Calculated properties

Rb2NaCdF6 [Fm-3m]
functional: PBEsol
remark: doubtful: the average over energy may be far from the value at the Fermi level itself, and can even change the other way
DOS near EF (about ±0.2 eV): 0.833 states/eV per atom

HfZrO4 [P2/c, monoclinic]
functional: r2SCAN
G_VRH: 46.10 GPa
Young's modulus E in the Hill approximation: 128.1 GPa
νH: 0.390
vL (polycrystal): 6.243 km s⁻¹
transverse acoustic velocity vT in polycrystalline form: 2.653 km s⁻¹

VMnGa [I4mm], -0.75% uniaxial strain along [001]
functional: PET-OMat-S (machine-learned potential)
strain energy: 0.318 meV atom⁻¹
tension-positive uniaxial stress: -1.019 GPa

Zr4Nb4AlGa3 [Amm2, orthorhombic]
functional: PET-MAD-S 1.6 (machine-learned potential)
highest phonon frequency at q = 0 for the cell used in the calculation: 317.4 cm^-1